Q: What does r2SCAN+rVV10 give for a bilayer of WSiGeN4 (N-Ge-N-W-N-Si-N from the bottom) on WSiGeN4 (N-Si-N-W-N-Ge-N from the bottom) sliding from AbBcBbA BcCaCcB to AbBcBbA CaAbAaC stacking (sites lettered from the bottom, anions in capitals) (remark: not checked against measurements)?
A: The energy of a shear domain wall (Frenkel-Kontorova model) is 1.777 eV/nm, the energy of a tensile domain wall (Frenkel-Kontorova model) is 2.989 eV/nm and the width of a tensile domain wall (Frenkel-Kontorova model) is 10.94 nm.